Calculated properties

HSE06 ΔSCF on r2SCAN geometries run on In2O3 (amorphous), O atom (neighbours In at 2.08 Å (which has 6 O), In at 2.15 Å (5 O), In at 2.16 Å (5 O), In at 2.26 Å (6 O)), melt-quench model no. 1, without defects (remark: not checked against measurements; a learned potential made the glass) finished: ΔBE(O 1s) relative to the O mean in the defect-free film = -0.07 eV
HSE06 run on rhombohedral Sb2Te3 (R-3m), interstitial N (remark: this charge state isn't settled) finished: nearest-neighbour N–Te distance, charge state -1 = 2.05 Å, nearest-neighbour N–Sb distance, charge state -3 = 2.07 Å
HSE06 run on h-BN (monolayer, free-standing), defect: Cr_N (remark: the conduction band edge is a weakly bound state; such values missed their lab check) finished: (2+/+) level's depth below the conduction band minimum = 6.39 eV, (+/0) level's depth below the conduction band minimum = 3.95 eV, (0/−) level's depth below the conduction band minimum = 0.95 eV
r²SCAN run on InGaZnO4 (amorphous), In atom (with a share of the trapped electrons; neighbours O at 2.11, 2.16 and 2.34 Å; nearest metal Ga at 2.62 Å; 1.58 Å from the defect) at an O vacancy (charge 0; the missing O was bonded to 1 In, 1 Ga and 1 Zn; nearest metals In at 1.6 Å, Ga at 1.6 Å, Zn at 2.7 Å, Zn at 3.1 Å and Ga at 3.4 Å) (remark: a learned potential made the glass) finished: s-electron gain inside the atomic sphere vs. the same atom with no defect = 0.22
RPBE//rev-vdW-DF2 run on the reaction Mo(C6H6)2* → Mo(C6H6)* + C6H6* on Si-terminated Mo3Si(110) (remark: this method puts whole depositions too far uphill) finished: reaction energy with each species adsorbed separately = -1.77 eV
HSE06 run on ordered Hf0.5Zr0.5O2 (Pc, monoclinic), interstitial hydrogen, ordered alloy, lowest-energy configuration for each charge state (remark: not checked against measurements) finished: lowest diagonal component of the elastic dipole tensor in its principal axes, for charge state +1 and a Fermi level at the valence band edge (positive if it swells the crystal) = -1.8 eV, middle eigenvalue of the elastic dipole tensor, charge state +1, E_F at the valence band maximum (positive for lattice expansion) = 3.3 eV, P_max(q = +1, E_F = E_VBM), largest eigenvalue of the elastic dipole tensor (positive = expansion) = 5.5 eV
r2SCAN+rVV10//rev-vdW-DF2 run on decomposition of adsorbed CHCCH to adsorbed CHC and adsorbed CH on the Ir(111) surface (remark: not checked against measurements) finished: reaction energy with each species adsorbed separately = -0.21 eV
PBEsol with a finer k-mesh on r2SCAN+rVV10 geometries run on short-circuited NbN(111)/Ga0.67Sc0.33N(0001)/NbN(111) capacitor with a wurtzite film and Nb-terminated electrodes, ferroelectric: 8 cation layers, single domain, ordering: zigzag minority-cation chains, electrodes: rock-salt NbN strained to the ferroelectric, interfaces: abrupt (remark: the same calculation in r2SCAN+rVV10 missed its lab check; the electrode is strained by up to 6.2%; includes any change in the interface's bonding) finished: change in the interfacial barrier E_C − E_F on ferroelectric switching (P away from minus toward the electrode) = 0.17 eV
HSE06 run on wurtzite AlN, substitutional lithium on the aluminum site, global-minimum configuration found for each charge state (remark: not checked against measurements) finished: defect relaxation volume in charge state -2 at E_F = E_VBM = 4.0 Å3, relaxation volume (charge state -2, electron reservoir at the CBM) = -10.0 Å3, slope of defect formation energy vs. (001) biaxial tensile strain, charge state -2, Fermi level at VBM = -314 meV/%, dE_f/dε (uniaxial stress ∥ [100], tensile ε > 0, q = -2, E_F = E_VBM) = -111 meV/%
transition-state theory on rev-vdW-DF2//r2SCAN+rVV10 run on bare ruthenium(0001), tetrakis(dimethylamido)hafnium adsorbed on a full inhibitor layer of HCOOH (bound by HCOOH → CHO2* + ½ H2; 7.6 per nm²), less one molecule per cell,, 10 Pa gas pressure, 1.57 nm² cell (remark: not checked against measurements; with estimated vibrations) finished: common logarithm of the fraction of sites occupied by the intact molecule at equilibrium at 250 °C, disregarding reactions = -8.6
r2SCAN-D4//ωB97X-D3(BJ) run on gas-phase dissociative ionization e⁻ + AuMe(PF3) → AuMe⁺ + PF3 + 2 e⁻ (remark: not checked against measurements) finished: thermochemical onset at 0 K = 11.07 eV
PBE0-D3(BJ)//ωB97X-D3(BJ) run on gaseous NbCl5(AsH3), name: (arsine)pentachloroniobium (remark: not checked against measurements; DFT may falsely share the charge between the ion's pieces) finished: adiabatic ionization energy (AIE) with the cation as a loose complex of fragments = 9.06 eV
PBEsol ΔSCF on r2SCAN+rVV10 geometries run on dimerized Si(100) (2×1) with a monolayer of F, one on each dimer atom, surface Si atom (bonded to F and 2 Si, and to F of the adsorbate; 1.4 Å below the adsorbate-free surface's top heavy atom; one of 2 alike) beside reacted F2 (split into 2 × F (on Si)), adsorbed at a surface density of 0.85 × 10¹⁴ per cm² (remark: other products may be lower) finished: Si 2p3/2 XPS peak position on a binding-energy scale zeroed at the adsorbate-free surface's vacuum level and calibrated with one measured line = 107.62 eV, Si 2p3/2 relative binding energy (substrate line set to zero) = 1.98 eV
r2SCAN+rVV10 run on freestanding HfO2 membrane with (100) faces and 8 cation layers, derived from the tetragonal P42/nmc polymorph, 1 O replaced with 1 NH per face per 37 Å² surface unit cell, indices based on a 3.6 × 3.6 × 5.2 Å unit cell (remark: not checked against measurements; the film left that phase as it relaxed, and what it became depends on the search) finished: area-normalized excess energy ΔE/2A (average of both faces, relative to the crystal and free NH3 and H2O at 0 K) = 2.159 J m-2, energy measured from bulk monoclinic (P21/c) and reservoirs of free NH3 and H2O at 0 K = 747.1 meV per cation
LAK on r2SCAN geometries run on amorphous gallium-zinc oxide (1:2 Ga:Zn), O atom (neighbours Ga at 1.84 Å (which has 4 O), Zn at 1.94 Å (4 O), Zn at 2.04 Å (4 O); 2.88 Å from the defect) at an O vacancy (charge +1; the missing O was bonded to 1 Ga and 2 Zn; nearest metals Ga at 1.7 Å, Zn at 2.0 Å, Zn at 2.3 Å, Ga at 3.2 Å and Ga at 3.5 Å) (remark: a learned potential made the glass; this form is never the stable one in HSE06) finished: atomic s spin population ρ_s in the PAW sphere = 0.008 electrons, spin-up minus spin-down p occupancy of the atom's PAW sphere = 0.049 electrons
HSE06 run on B-O5Ta2, substitutional manganese on the tantalum site, using elemental reference phases for the atomic chemical potentials (remark: a hybrid suits this metal reservoir poorly; not checked against measurements) finished: defect formation enthalpy with the Fermi energy at midgap = 5.63 eV, equilibrium charge state for a mid-gap Fermi level = -1 e, defect formation energy at the valence band maximum (q = +2) = 5.47 eV, defect formation energy at the valence band maximum (q = +1) = 5.95 eV, defect formation energy at the valence band maximum (q = 0) = 6.82 eV, defect formation energy at the valence band maximum (q = -1) = 8.01 eV